Computed values

At the rev-vdW-DF2 level, the reaction Ir(C2H4)2(acac)* → Ir(C2H4)(acac)* + C2H4* on Ir(211) (acac: acetylacetonate) (remark: it probably has a faster way to split; DFT didn't follow the whole path) shows an Ir-C separation at the saddle point for the dissociating bond of 2.11 Å, a magnitude of the TS imaginary frequency with the slab atoms held fixed of 232 cm-1, a q_ads(TS), net Bader charge of 0.00 e and a zero-point energy correction to the forward activation energy of 0.01 eV.